First-principles data

## aluminum silicon oxynitride glass (Al₀.₆₅Si₀.₃₅O₀.₈₅₅N₀.₅₄₇)
r2SCAN with HSE06's shift results
remark: a learned potential made the glass
calculated optical band gap Eg from the Tauc plot: 5.08 eV
refractive index (633 nm): 1.803

## silicon-nitrogen-hydrogen glass (60 at.% Si, 13 at.% N and 27 at.% H, 1.966 g/cc)
r2SCAN with HSE06's shift results
remark: a learned potential made the glass; this method failed a lab check: refractive index
refractive index (633 nm): 3.043